DFT results

Task: estimate the LAK result for SnHfO3 [R3m].
Answer: computed band gap 3.29 eV

Task: estimate the EAM (force field) result for NiAl5 [P-3m1].
Answer: lowest optical phonon at the zone centre (negative if imaginary) 61.78 cm⁻¹